Computed values

trigonal mercury beryllium phosphide HgBe$_{2}$P$_{2}$ (P$\bar{3}$m1) | DFT-PBEsol | DOS within ~0.2 eV of E$_{F}$: 0.219 states/eV per atom